{"compound": "Sr6La4Zn3Ru2O20", "space_group": "P1", "method": "r²SCAN", "ΔE to next VB (same spin) [eV]": 0.23}
{"compound": "trigonal Br7Cr3Te", "space_group": "#156", "method": "r²SCAN+U+rVV10", "ΔE to next VB (same spin) [eV]": 0.00}